rhombohedral Sb2Te3 (R-3m, #166) by HSE06+D3(BJ) (remark: doubtful) → electronic density of states near the Fermi level (within about 0.2 eV) 0.208 states/eV per atom